Simulation summary

Hf5 N7 Zr2 (C2/m, no. 12) (at p = 3 GPa) was studied in DFT (PBE), where its lattice constant a equals 13.98 Å, its lattice constant b equals 3.200 Å, its lattice constant c equals 7.873 Å, its density equals 11.92 g/cm³, its mean distance to the nearest neighbour equals 2.248 Å and its shortest distance from Hf to its first shell of neighbours equals 2.226 Å.